Computed values

cubic ErCs3Br6 (Fm-3m) by GGA-PBEsol -> electronic DOS in a window of about ±0.2 eV centered on the Fermi energy 0.838 states/eV per atom, spin polarisation of the electronic states near the Fermi level -100 %, max. atomic spin moment ms 2.743 μB
monoclinic NbHf2TiO8 (C2/m) by GGA-PBEsol (remark: doubtful: it includes the strain energy of another functional's geometry) -> E_f -3.22 eV atom⁻¹
rhombohedral GaScO3 (R32) by GLLB-SC -> effective mass of electrons 0.45 mₑ
Mg3Cu5 (C222), -2% uniaxial strain along [001] by GGA-PBEsol -> theoretical band gap 0.00 eV